Calculated properties

AgAs2Tb (P4/nmm)
functional: r²SCAN+rVV10
crystal density: 8.56 g/cm^3
decomposition energy (negative if stable): 22 meV per atom
density of states at the Fermi energy: 0.18 per eV per atom

EuNa2O4Sc (Cm)
functional: DFT-r2SCAN
crystal density: 4.94 g/cm^3
decomposition energy (negative if stable): 64 meV per atom
cohesive energy: 5.24 eV/atom

AgBiSr (P6_3/mmc)
functional: DFT-r2SCAN
crystal density: 7.40 g/cm^3
cohesive energy: 3.04 eV/atom
density of states at the Fermi energy: 0.008 per eV per atom

As2O3 (P2_12_12_1)
functional: r²SCAN+D4
crystal density: 3.84 g/cm^3
decomposition energy (negative if stable): 21 meV per atom
experiment: As2O3 (arsenolite, Fd-3m): density 3.87 g/cm³ (298 K, X-ray density)

La3O10Re2 (C2/m)
functional: DFT-PBE
crystal density: 7.70 g/cm^3
decomposition energy (negative if stable): -8 meV per atom
cohesive energy: 6.59 eV/atom

AcCuSn (P-6m2)
functional: DFT-r2SCAN
crystal density: 8.27 g/cm^3
cohesive energy: 4.16 eV/atom
density of states at the Fermi energy: 0.518 per eV per atom

BaBeH4O4 (I4_1/a)
functional: r²SCAN+rVV10
crystal density: 3.67 g/cm^3
decomposition energy (negative if stable): 31 meV per atom
cohesive energy: 4.58 eV/atom

half-Heusler PdSbSc (F-43m)
functional: DFT-r2SCAN
crystal density: 7.11 g/cm^3
decomposition energy (negative if stable): -202 meV per atom
cohesive energy: 4.70 eV/atom

B5CrNi3 (Cmcm)
functional: DFT-r2SCAN
crystal density: 6.63 g/cm^3
decomposition energy (negative if stable): 16 meV per atom
cohesive energy: 5.66 eV/atom
density of states at the Fermi energy: 0.26 per eV per atom

IIrTe (P-3)
functional: r²SCAN+D4
crystal density: 9.00 g/cm^3
decomposition energy (negative if stable): 65 meV per atom

LuCoSi2 (Cmcm)
functional: DFT-r2SCAN
crystal density: 7.82 g/cm^3
cohesive energy: 5.30 eV/atom
density of states at the Fermi energy: 0.42 per eV per atom

Fe2LiS4V (Fmm2)
functional: r²SCAN+rVV10
crystal density: 3.13 g/cm^3
cohesive energy: 4.49 eV/atom

Fe4LiNiO8 (R3m)
functional: r²SCAN+U
crystal density: 4.84 g/cm^3
decomposition energy (negative if stable): 65 meV per atom

scheelite-type EuO4V
functional: DFT-r2SCAN
crystal density: 5.99 g/cm^3
cohesive energy: 6.01 eV/atom

BCLu3 (Pm-3m)
functional: DFT-r2SCAN
crystal density: 9.49 g/cm^3
decomposition energy (negative if stable): 500 meV per atom
cohesive energy: 5.38 eV/atom
density of states at the Fermi energy: 0.05 per eV per atom

CuH4TeO6 (C2)
functional: DFT-PBE
crystal density: 3.53 g/cm^3
decomposition energy (negative if stable): 28 meV per atom
cohesive energy: 3.68 eV/atom